| Crystal | Symmetry | Functional | Result |
|---|---|---|---|
| marcasite-type ruthenium dinitride | - | r2SCAN meta-GGA | free-carrier plasma frequency 3.97 eV; RMS Fermi velocity 3.96 ×10⁵ m/s; ρ<sub>0</sub> × λ 13.9 ×10⁻¹⁶ Ω m²; minimum unscreened plasma frequency 3.33 eV; maximum plasma frequency 4.66 eV; resistivity–mean free path product along the best axis 12.2 ×10⁻¹⁶ Ω m² |
| Ca<sub>5</sub>Pd | No. 62 | r2SCAN meta-GGA | free-carrier plasma frequency 2.59 eV; RMS Fermi velocity 3.56 ×10⁵ m/s; ρ<sub>0</sub> × λ 27.7 ×10⁻¹⁶ Ω m²; minimum unscreened plasma frequency 2.39 eV; maximum plasma frequency 2.88 eV; resistivity–mean free path product along the best axis 23.3 ×10⁻¹⁶ Ω m² |
| AgCdCr<sub>4</sub>Se<sub>8</sub> | No. 216 | r2SCAN meta-GGA | free-carrier plasma frequency 1.72 eV; RMS Fermi velocity 2.70 ×10⁵ m/s; ρ<sub>0</sub> × λ 46.5 ×10⁻¹⁶ Ω m²; spin polarization of the current 51 % |
| HfZr6Rh2 | C2/m | r2SCAN meta-GGA | free-carrier plasma frequency 3.35 eV; RMS Fermi velocity 3.15 ×10⁵ m/s; ρ<sub>0</sub> × λ 14.9 ×10⁻¹⁶ Ω m²; minimum unscreened plasma frequency 2.70 eV; maximum plasma frequency 4.34 eV; resistivity–mean free path product along the best axis 9.16 ×10⁻¹⁶ Ω m² |